Computed values

formula; space group; case; functional; remark; theoretical surface band gap [eV]
(110)-oriented Nd2NCl3 surface; Pbcn; a half-occupied layer of Cl termination above Cl; DFT-r2SCAN; 4f levels left out; 3.57